Computed values

| Formula | System | Theory | Remark | Result |
|---|---|---|---|---|
| SiO$_2$ on strained Si$_{0.75}$Ge$_{0.25}$(110), lattice-matched in-plane to Si | Si dangling bond (backed by three Si, a centre of the Pb family) near the interface, 0.7 Å into the Si0.75Ge0.25 from interface 2, total charge 0, reaction: Si-H + HF → Si-F + H2 | HISS | one path at one site in one model; an end point may not be fully relaxed; the path dips below its start; not checked against measurements | initial-state energy relative to the isolated neutral passivated site and gas-phase HF 0.59 eV |
| Si DB backed by three Si atoms near the Si(001)/HfSiO$_4$ interface | 0.5 Å into the Si from interface 2, the lower (001) face of Si against HfSiO4, total charge 0, reaction: Si-H + HF → Si-F + H2 | hybrid DFT (HSE06) | one path at one site in one model; not checked against measurements | initial-state energy relative to the isolated neutral passivated site and gas-phase HF -0.15 eV; transition-state energy E$_{TS}$ referenced to the isolated neutral passivated dangling bond and HF(g) 1.37 eV; product-state energy referenced to the isolated neutral passivated defect and gaseous HF -0.56 eV; reaction energy ΔE$_r$ with non-interacting reactants and non-interacting products -0.78 eV |